DFT results

1. orthorhombic perovskite KNbO3, Na incorporated on the K sublattice, site fraction 1/6: HSEsol+SOC calculated width of the largest electronic gap close to E_F 3.385 eV, calculated occupied-unoccupied gap 3.385 eV
2. tetragonal Zn-Al compound ZnAl (110) surface [P4/mmm], 9.9 Å slab: r²SCAN D(E) averaged from about 0.2 eV below to about 0.2 eV above E_F 0.359 states/eV per atom
3. NiGe [P4/nmm]: HSE (remark: doubtful: it includes the strain energy of another functional's geometry) E_form -0.24 eV per atom
4. monoclinic ordered SnS0.5SeTe0.5 [C2/m], neutral Se interstitial, vs. pure elements, 24 atoms/cell: vdW-DF2 defect formation energy -0.30 eV
5. Cu2GeS3 [Fdd2], (010) surface, 11.2 Å film: r²SCAN γ_surf 0.46 J m⁻²
6. rhombohedral Mg-La-Zn compound MgLa3Zn4 [R-3m]: PET-OMat-S (machine-learned potential) V/N 25.0 A^3/atom
7. monoclinic NbW2S3Se3 [Cm]: rVV10 E_form -0.78 eV per atom
8. AgInGeO4 [I-4], neutral Ag-on-Ge antisite, 28-atom cell, from the pure elements: HSE (remark: doubtful: it includes the strain energy of another functional's geometry) defect formation energy 9.16 eV
9. CaSn2Te3 [Immm], (001) surface, 13.4 Å film: LDA electron affinity (EA) 4.72 eV
10. tetragonal Mn-Fe-Pt-Ni compound MnFe4PtNi4 (110) surface [P4mm], 3.6 Å slab: HSE work function Φ 4.43 eV
11. BaSr2FeO5 (barium strontium iron oxide), slab model of the (010) surface, thickness ≈ 12 Å, indices referred to the ordered cell, Se substituted for the outermost O: r²SCAN (remark: doubtful) D(E) averaged from about 0.2 eV below to about 0.2 eV above E_F 0.149 states/eV per atom, spin polarization around the Fermi energy 18.60 %
12. trigonal Sr3Ti2RuO9 (strontium titanium ruthenium oxide) [P-3m1], Ba incorporated on the Sr sublattice (site 2 of 2), site fraction 1/6: PBEsol+DMFT maximum long-time d-shell magnetic moment in the paramagnetic phase 1.617 μB, largest instantaneous d-shell magnetic moment 2.018 μB